We ran MACE-MPA-0 (machine-learned potential) on hexagonal LuCdGe (P63mc) (remark: doubtful: it relaxed to a cell whose proportions differ from the given one's by over 8%) and found that its bulk modulus is 62 GPa.
When fcc Pt is calculated with EAM (force field), the bulk modulus is 237 GPa. Experimentally, it has a bulk modulus of 278 GPa (compressibility).
When MgCdTe2 (P-4m2) is calculated with GGA-PBEsol, the bulk modulus is 39 GPa.
We ran GGA-PBEsol on cubic HfPd2Li (Fm-3m) and found that its bulk modulus is 133 GPa.
We ran r²SCAN on double perovskite Cs2AgInBr6 (Fm-3m) and found that its bulk modulus is 27 GPa.
We ran GGA-PBE on In2ScN3 (P-3m1) and found that its bulk modulus is 173 GPa.
When rutile HfO2 (P42/mnm) is calculated with GGA-PBEsol, the bulk modulus is 229 GPa. When HfO2 (PbCl2 type, Pnma) is measured, the bulk modulus is 340 GPa.
We ran GGA-PBEsol on InBN2 (P-4m2) (+0.5% biaxial strain in the (001) plane) and found that its bulk modulus is 215 GPa.
We ran GGA-PBEsol on rhombohedral PbSnS2 (R-3m) and found that its bulk modulus is 60 GPa.
We ran GGA-PBEsol on cubic BaF2 and found that its bulk modulus is 62 GPa. In experiments on it, the bulk modulus is 57 GPa (cubic, polycrystal, 293 K).
When WC-type VN is calculated with GGA-PBE, the bulk modulus is 333 GPa. As measured, VN (B1, Fm-3m) has a bulk modulus of 268 GPa (film on MgO substrate).
We ran PET-OMat-S (machine-learned potential) on hexagonal WSiC2 (P63mc) and found that its bulk modulus is 216 GPa.